Simulation summary

1. Ir3Sr2O8 (space group C2/m): DFT-r2SCAN hole effective mass along the b axis 2.1 m_e, hole eff. mass (2° from c) 4.1 m_e, effective hole mass along a direction tilted 2° from the normal to the b–c plane 8.6 m_e
2. Li3RaAs2 (space group C2/m): DFT-r2SCAN hole effective mass along the b axis 0.39 m_e, hole eff. mass (5° from c) 0.72 m_e, effective hole mass along a direction tilted 5° from the normal to the b–c plane 8.2 m_e